Calculations on TaO2I in Cmcm with DFT (r2SCAN) yield an electronic permittivity of 5.52. Calculations on LuInGa$_{2}$O$_{6}$ in Pna2$_{1}$ with DFT (r2SCAN) yield a volume of 11.9 Å³ per atom. With DFT (r2SCAN), we obtain for vanadium dioxide fluoride in Cc a magnetic moment of 0.00 μB per atom. With r²SCAN+rVV10, we obtain for Zn$_{2}$(NO$_{3}$)Cl$_{3}$ in C2 a static dielectric constant of 5.3. With r²SCAN+rVV10, we obtain for BaTeS2 in P-421m a formation energy of -1.31 eV per atom. Calculations on Cs$_{2}$AgPdCl$_{5}$ in P4/mmm with a calculation of effective masses (r²SCAN on HSE06's structure, without spin-orbit coupling) yield a mean hole mass of 1.33 mₑ, a density-of-states mass of the electrons of 0.51 mₑ, an electron mass in the lightest direction of 0.50 mₑ, an electron mass in the heaviest direction of 0.58 mₑ, an electrons' distance to the next band at their edge of 3.65 eV and a density-of-states mass of the holes of 3.32 mₑ. With rev-vdW-DF2, we obtain for AgSeF$_{5}$ in P4 a density of 3.08 g/cm³ and an energy above competing phases of 63 meV/atom. Calculations on Li$_{4}$Sr$_{3}$Si$_{2}$N$_{6}$ in C2/m with r²SCAN+rVV10 yield a density of 3.81 g/cm³, an energy above competing phases of 73 meV/atom and a cohesive energy of 4.43 eV/atom. Calculations on Sr$_{2}$BiVO$_{6}$ in Cmc2$_{1}$ with DFT (r2SCAN) yield a largest coupling of a longitudinal thickness vibration of 0.2 %, a largest longitudinal piezoelectric strain coefficient of 0.7 pC/N, a largest longitudinal piezoelectric stress coefficient of 0.21 C/m², a largest transverse coefficient e31,f of a clamped film of 0.30 C/m², a largest longitudinal piezoelectric voltage coefficient of 7.0 mV m/N and a largest harvesting figure e31,f²/ε of 0.8 GPa. Calculations on LiAsTe$_{2}$ in Cc with DFT (r2SCAN) yield a density-of-states mass of the electrons of 1.18 mₑ, an electron mass in the lightest direction of 0.13 mₑ, an electron mass in the heaviest direction of 3.17 mₑ, an electrons' distance to the next band at their edge of 1.38 eV, a density-of-states mass of the holes of 3.20 mₑ and a hole mass in the lightest direction of 0.50 mₑ. Calculations on NaAcGeS4 in P21 with r²SCAN, an upper bound yield a barrier to reversing the polarisation of 6.1 meV per atom. With DFT-PBEsol, we obtain for InNbS$_{2}$ in P6$_{3}$/mmc a phonon-limited resistivity at 300 K along the best direction of 57.19 μΩ cm, a ratio of the highest to the lowest resistivity by direction of 1.06, a phonon-limited resistivity at 77 K by Ziman's formula of 11.09 μΩ cm, a rise of the phonon-limited resistivity with temperature at 300 K of 0.36 % per K, a Drude lifetime of the electrons at 300 K of 8.1 fs and a plasma energy in PBEsol of 3.21 eV.